* amorphous InGaZnO4 (cooled at 3 K/ps), O atom (bonded to 2 Ga and 1 Zn; 3.75 Å from the defect) at interstitial H (charge -1; as a hydroxyl; nearest metals Ga at 2.3 Å, Ga at 2.5 Å, In at 2.7 Å, In at 2.9 Å and Ga at 2.9 Å): r2SCAN (remark: not checked against measurements; a learned potential made the glass; it may ionize in a larger cell; metals trap two of the electrons, and in HSE06 such forms are almost never as stable as charge +1; includes a lasting rearrangement of the glass; without the cell's charged background, about 0.2 eV higher per unit of positive charge; with the core hole its sign may differ) initial-state O 1s binding-energy shift (relative to its element's mean in the defect-free film) 0.35 eV, initial-state O 1s binding-energy shift (relative to the same atom without the defect) 0.04 eV